Simulation summary

Sr2Au2Bi3 [No. 12]
functional: r²SCAN+rVV10
principal component of the electric field gradient at the strontium site: 1.88 ×10²¹ V/m²
EFG asymmetry parameter η at the Sr site: 0.14
magnitude of e²qQ/h at the Sr site: 13.9 MHz
highest nuclear quadrupole resonance frequency of strontium: 2.31 MHz

SrFePoO6 [C2]
functional: r²SCAN+U
principal component of the electric field gradient at the strontium site: -3.81 ×10²¹ V/m²
EFG asymmetry parameter η at the Sr site: 0.46
magnitude of e²qQ/h at the Sr site: 28.1 MHz
highest nuclear quadrupole resonance frequency of strontium: 4.60 MHz
principal component of the electric field gradient at the iron site: 0.51 ×10²¹ V/m²
EFG asymmetry parameter η at the Fe site: 0.20

CaPd2F8 [No. 12]
functional: DFT-r2SCAN
principal component of the electric field gradient at the calcium site: 3.00 ×10²¹ V/m²
EFG asymmetry parameter η at the Ca site: 0.18
magnitude of e²qQ/h at the Ca site: 2.96 MHz
highest nuclear quadrupole resonance frequency of calcium: 0.632 MHz

Ca12MgAg5 [Immm]
functional: DFT-r2SCAN
principal component of the electric field gradient at the magnesium site: 0.56 ×10²¹ V/m²
EFG asymmetry parameter η at the Mg site: 0.89
magnitude of e²qQ/h at the Mg site: 2.68 MHz
highest nuclear quadrupole resonance frequency of magnesium: 0.720 MHz

Cu2InTeS2 [No. 9]
functional: DFT-r2SCAN
principal component of the electric field gradient at the indium site: -3.92 ×10²¹ V/m²
EFG asymmetry parameter η at the In site: 0.67
magnitude of e²qQ/h at the In site: 73.2 MHz
highest nuclear quadrupole resonance frequency of indium: 11.7 MHz
principal component of the electric field gradient at the tellurium site: 15.8 ×10²¹ V/m²
EFG asymmetry parameter η at the Te site: 0.79

SrMg2Bi2 [P-3m1]
functional: r²SCAN+rVV10
principal component of the electric field gradient at the strontium site: -0.43 ×10²¹ V/m²
EFG asymmetry parameter η at the Sr site: 0.00
magnitude of e²qQ/h at the Sr site: 3.14 MHz
highest nuclear quadrupole resonance frequency of strontium: 0.523 MHz
principal component of the electric field gradient at the magnesium site: -0.058 ×10²¹ V/m²
EFG asymmetry parameter η at the Mg site: 0.00

ordered Hf0.75Zr0.25Zn [No. 123]
functional: DFT-r2SCAN
principal component of the electric field gradient at the zirconium site: -0.71 ×10²¹ V/m²
EFG asymmetry parameter η at the Zr site: 0.00
magnitude of e²qQ/h at the Zr site: 3.01 MHz
highest nuclear quadrupole resonance frequency of zirconium: 0.902 MHz

Cu2CrSiS4 [I-42m]
functional: DFT-r2SCAN
principal component of the electric field gradient at the copper site: -0.73 ×10²¹ V/m²
EFG asymmetry parameter η at the Cu site: 0.02
magnitude of e²qQ/h at the Cu site: 3.87 MHz
highest nuclear quadrupole resonance frequency of copper: 1.94 MHz
principal component of the electric field gradient at the chromium site: -2.62 ×10²¹ V/m²
EFG asymmetry parameter η at the Cr site: 0.01

Y2Ni2Rh5Zn [No. 127]
functional: DFT-r2SCAN
principal component of the electric field gradient at the zinc site: -3.99 ×10²¹ V/m²
EFG asymmetry parameter η at the Zn site: 0.00
magnitude of e²qQ/h at the Zn site: 11.8 MHz
highest nuclear quadrupole resonance frequency of zinc: 3.53 MHz

KLiPaS3 [No. 63]
functional: DFT-r2SCAN
principal component of the electric field gradient at the potassium site: -0.31 ×10²¹ V/m²
EFG asymmetry parameter η at the K site: 0.83
magnitude of e²qQ/h at the K site: 0.451 MHz
highest nuclear quadrupole resonance frequency of potassium: 0.250 MHz
principal component of the electric field gradient at the lithium site: -0.049 ×10²¹ V/m²
EFG asymmetry parameter η at the Li site: 0.78

Ru(TeO3)2 [No. 14]
functional: DFT-r2SCAN
principal component of the electric field gradient at the ruthenium site: 18.8 ×10²¹ V/m²
EFG asymmetry parameter η at the Ru site: 0.07
magnitude of e²qQ/h at the Ru site: 209 MHz
highest nuclear quadrupole resonance frequency of ruthenium: 62.5 MHz
principal component of the electric field gradient at the tellurium site: -42.4 ×10²¹ V/m²
EFG asymmetry parameter η at the Te site: 0.08

Rh2CuSn2 [No. 51]
functional: DFT-r2SCAN
principal component of the electric field gradient at the copper site: 5.00 ×10²¹ V/m²
EFG asymmetry parameter η at the Cu site: 0.00
magnitude of e²qQ/h at the Cu site: 26.6 MHz
highest nuclear quadrupole resonance frequency of copper: 13.3 MHz

NaUF6 [No. 225]
functional: r²SCAN+U
principal component of the electric field gradient at the sodium site: 0.00 ×10²¹ V/m²
principal component of the electric field gradient at the uranium site: 0.00 ×10²¹ V/m²
principal component of the electric field gradient at the fluorine site: 4.56 ×10²¹ V/m²
EFG asymmetry parameter η at the F site: 0.00

Nb3MoRu2 [No. 65]
functional: DFT-r2SCAN
principal component of the electric field gradient at the molybdenum site: -8.24 ×10²¹ V/m²
EFG asymmetry parameter η at the Mo site: 0.06
magnitude of e²qQ/h at the Mo site: 4.38 MHz
highest nuclear quadrupole resonance frequency of molybdenum: 1.31 MHz
principal component of the electric field gradient at the ruthenium site: 4.26 ×10²¹ V/m²
EFG asymmetry parameter η at the Ru site: 0.07

Ti2NiB2 [No. 127]
functional: DFT-r2SCAN
principal component of the electric field gradient at the titanium site: -2.57 ×10²¹ V/m²
EFG asymmetry parameter η at the Ti site: 0.07
magnitude of e²qQ/h at the Ti site: 15.3 MHz
highest nuclear quadrupole resonance frequency of titanium: 3.28 MHz
principal component of the electric field gradient at the nickel site: -6.31 ×10²¹ V/m²
EFG asymmetry parameter η at the Ni site: 0.00

La6SnP2Se3 [C2/m]
functional: r²SCAN+rVV10
principal component of the electric field gradient at the tin site: -1.32 ×10²¹ V/m²
EFG asymmetry parameter η at the Sn site: 0.42
principal component of the electric field gradient at the phosphorus site: 0.57 ×10²¹ V/m²
EFG asymmetry parameter η at the P site: 0.57